{"compound": "amorphous InGaZnO4 quenched at 270 K/ps", "system": "Ga atom (bonded to 4 O; 3.23 Å from the defect) at an O vacancy holding one H (charge -1; as H on metal; the missing O was bonded to 2 In and 2 Zn; nearest metals Zn at 1.7 Å, Zn at 1.9 Å, In at 2.7 Å, In at 2.7 Å and Ga at 3.2 Å)", "method": "r2SCAN meta-GGA", "remark": "such values missed their lab check; a learned potential made the glass; metals trap two of the electrons, and in HSE06 such forms are almost never as stable as charge +1; includes a lasting rearrangement of the glass", "quadrupole coupling C_Q of ⁷¹Ga [MHz]": 26.2, "field-gradient asymmetry η": 0.34}
{"compound": "amorphous oxide of Ga and Zn in the atomic ratio 1:1", "system": "Ga atom (bonded to 4 O at 1.80 to 1.91 Å), defect-free, quenched sample 2", "method": "LAK on r²SCAN geometries", "remark": "such values missed their lab check; a learned potential made the glass", "quadrupole coupling C_Q of ⁷¹Ga [MHz]": -21.3}